Calculated properties

bare a-HfO2, MoCl5 adsorbed on a full inhibitor layer of aniline (bound by aniline → C6H6N* + H*; 1.7 per nm²), 1.19 nm² cell, gas at 10 Pa
functional: transition-state theory on HSE06-D3(BJ)//r²SCAN+rVV10
remark: not checked against measurements; one patch of a glass that a learned potential made; with estimated vibrations
log₁₀ of the equilibrium fractional surface coverage of the undissociated molecule at 400 °C, reactions excluded: 0.0

bare (110) face of tungsten, tetraisopropoxohafnium adsorbed on a full inhibitor layer of butanethiol (bound by BuSH → C4H9* + S* + ½ H2; 2.7 per nm²), 1.48 nm² cell, gas at 10 Pa
functional: transition-state theory on optB88-vdW//r²SCAN+rVV10
remark: not checked against measurements; its electronic state is in doubt; with estimated vibrations
log₁₀ of the equilibrium fractional surface coverage of the undissociated molecule at 250 °C, reactions excluded: -4.1

amorphous Si3N4 with 4.3 NH2 and 4.3 NH per nm², bis(ethylcyclopentadienyl)ruthenium adsorbed on a full inhibitor layer of benzotriazole (bound by benzotriazole + NH2* → C6H4N3* + NH3; 3.4 per nm²), less one molecule per cell,, 1.16 nm² cell, gas at 10 Pa
functional: transition-state theory on rev-vdW-DF2//r²SCAN+rVV10
remark: not checked against measurements; one patch of a glass that a learned potential made; the slab has a lower form; with estimated vibrations
log₁₀ of the equilibrium fractional surface coverage of the undissociated molecule at 250 °C, reactions excluded: -6.1

bare (110) face of molybdenum, trimethylgallium adsorbed on a full inhibitor layer of aniline (bound by aniline → C6H6N* + ½ H2; 2.6 per nm²), less one molecule per cell,, 1.54 nm² cell, gas at 10 Pa
functional: transition-state theory on r²SCAN+rVV10
remark: not checked against measurements; with estimated vibrations
log₁₀ of the equilibrium fractional surface coverage of the undissociated molecule at 250 °C, reactions excluded: 0.0

amorphous SiO2 with 4.1 OH per nm², (1-ethyl-1,4-cyclohexadiene)(ethylbenzene)ruthenium adsorbed on a full inhibitor layer of trimethoxy(propyl)silane (bound by Si(nPr)(OMe)3 + H* → SiC5H13O2* + CH4O; 2.8 per nm²), 1.45 nm² cell, gas at 10 Pa
functional: transition-state theory on HSE06-D3(BJ)//r²SCAN+rVV10
remark: not checked against measurements; crowded by its periodic images; one patch of a glass that a learned potential made; the slab has a lower form; with estimated vibrations
log₁₀ of the equilibrium fractional surface coverage of the undissociated molecule at 250 °C, reactions excluded: -9.6

amorphous Al2O3 surface bearing 7.2 OH groups per nm², tetrakis(dimethylamido)zirconium adsorbed, 1.11 nm² cell, gas at 10 Pa
functional: transition-state theory on rev-vdW-DF2//r²SCAN+rVV10
remark: not checked against measurements; crowded by its periodic images; includes a surface proton's move; one patch of a glass that a learned potential made; the slab has a lower form
log₁₀ of the equilibrium fractional surface coverage of the undissociated molecule at 250 °C, reactions excluded: -3.7

bare (111) face of copper, bis(ethylcyclopentadienyl)ruthenium adsorbed on a full inhibitor layer of hexanethiol (bound by HexSH → C6H13S* + ½ H2; 6.1 per nm²), less one molecule per cell,, 1.48 nm² cell, gas at 10 Pa
functional: transition-state theory on r²SCAN+rVV10
remark: not checked against measurements; with estimated vibrations
log₁₀ of the equilibrium fractional surface coverage of the undissociated molecule at 250 °C, reactions excluded: -8.8

bare (0001) face of ruthenium, bis(ethylcyclopentadienyl)ruthenium adsorbed on a full inhibitor layer of pyridine (bound by pyridine → pyridine*; 2.5 per nm²), 1.57 nm² cell, gas at 10 Pa
functional: transition-state theory on rev-vdW-DF2//r²SCAN+rVV10
remark: not checked against measurements; with estimated vibrations
log₁₀ of the equilibrium fractional surface coverage of the undissociated molecule at 250 °C, reactions excluded: -7.5

bare TiN(100), bis(cyclopentadienyl)dihydridomolybdenum adsorbed on a full inhibitor layer of acetylacetone (enol) (bound by Hacac → C5H7O2* + ½ H2; 3.4 per nm²), less one molecule per cell,, 1.78 nm² cell, gas at 10 Pa
functional: transition-state theory on r²SCAN+rVV10
remark: not checked against measurements; with estimated vibrations
log₁₀ of the equilibrium fractional surface coverage of the undissociated molecule at 250 °C, reactions excluded: -8.8

bare (0001) face of cobalt, MoO2Cl2 adsorbed on a full inhibitor layer of butanethiol (bound by BuSH → C4H9S* + ½ H2; 6.1 per nm²), less one molecule per cell,, 1.47 nm² cell, gas at 10 Pa
functional: transition-state theory on r²SCAN+rVV10
remark: not checked against measurements; with estimated vibrations
log₁₀ of the equilibrium fractional surface coverage of the undissociated molecule at 400 °C, reactions excluded: 0.0